First-principles data

When a sheet of SnGeS2TeSe is calculated with r2SCAN (remark: doubtful: it includes the strain energy of another functional's geometry), the mixing energy relative to isostructural SnGeS2Se2 and SnGeS2Te2 sheets is 14.65 meV per atom.
We ran PBE on a 2D form of Sn2Ge2S4Te3Se and found that its mixing energy relative to isostructural SnGeS2Se2 and SnGeS2Te2 sheets is 2.369 meV per atom.
We ran PBEsol on a sheet of Sn2Ge2S4TeSe3 (remark: doubtful: it includes the strain energy of another functional's geometry) and found that its mixing energy relative to isostructural SnGeS2Se2 and SnGeS2Te2 sheets is -2.992 meV per atom.